[r2SCAN+rVV10] MoS2/WS2/WS2 trilayer with AbA BaB AcA stacking (bottom to top), stacking listed bottom to top, anions in uppercase, layers strained to a common in-plane lattice constant (remark: not checked against measurements): energy of the valence band top at the Gamma point measured from the vacuum level above = -5.466 eV, layer-projected weight of the valence band maximum (VBM) on layer 1 from the bottom = 12 %, layer-projected weight of the valence band maximum (VBM) on layer 2 from the bottom = 57 %, layer-projected weight of the valence band maximum (VBM) on layer 3 from the bottom = 31 %, CBM energy at the K point referenced to the top-surface vacuum level = -4.413 eV, wavefunction weight on layer 1 from the bottom at the conduction band edge E_c = 100 %